First-principles data

Task: estimate the r²SCAN+U+rVV10 result for Fe2HgI8K [P-1].
Answer: average Bader volume of K 27.2 Å³, average Bader volume of Hg 23.3 Å³, average Bader volume of Fe 15.2 Å³ and average Bader volume of I 48.1 Å³

Task: estimate the r2SCAN result for ordered W0.375Mo0.625 [Amm2].
Answer: average Bader volume of W 16.6 Å³ and average Bader volume of Mo 15.2 Å³

Q: What does r2SCAN give for MnNi5Rh2 [Pbam]?
A: The average Bader volume of Mn is 10.0 Å³, the average Bader volume of Ni is 10.9 Å³ and the average Bader volume of Rh is 15.1 Å³.

Q: What does r2SCAN give for IrMoZn2 [P4mm]?
A: The average Bader volume of Mo is 14.1 Å³, the average Bader volume of Ir is 17.4 Å³ and the average Bader volume of Zn is 12.7 Å³.

Q: What does r2SCAN give for BaF5Y [P-1]?
A: The average Bader volume of Ba is 22.8 Å³, the average Bader volume of Y is 11.8 Å³ and the average Bader volume of F is 13.7 Å³.

Q: What does r2SCAN give for Cu6In [R-3]?
A: The average Bader volume of Cu is 12.4 Å³ and the average Bader volume of In is 16.4 Å³.

Q: What does r2SCAN give for ordered Zr0.5Ti0.5B2 [Immm]?
A: The average Bader volume of Zr is 11.2 Å³, the average Bader volume of Ti is 9.0 Å³ and the average Bader volume of B is 9.1 Å³.

Task: estimate the r2SCAN result for Al3Rh4Ti [P4/mmm].
Answer: average Bader volume of Ti 8.8 Å³, average Bader volume of Rh 20.9 Å³ and average Bader volume of Al 5.5 Å³

Task: estimate the r²SCAN+rVV10 result for AsKSe3Tl [Pmmn].
Answer: average Bader volume of K 22.0 Å³, average Bader volume of Tl 32.2 Å³, average Bader volume of As 20.0 Å³ and average Bader volume of Se 36.3 Å³

Q: What does r2SCAN give for AgGa4IrSc2 [Amm2]?
A: The average Bader volume of Sc is 11.7 Å³, the average Bader volume of Ir is 24.5 Å³, the average Bader volume of Ag is 20.9 Å³ and the average Bader volume of Ga is 16.9 Å³.

Q: What does r²SCAN+rVV10 give for Bi5O9Sr [P1]?
A: The average Bader volume of Sr is 17.1 Å³, the average Bader volume of Bi is 19.9 Å³ and the average Bader volume of O is 15.6 Å³.

Q: What does r2SCAN give for GaInO7Zn4 [P63/mmc]?
A: The average Bader volume of Zn is 10.5 Å³, the average Bader volume of In is 11.7 Å³, the average Bader volume of Ga is 7.8 Å³ and the average Bader volume of O is 13.0 Å³.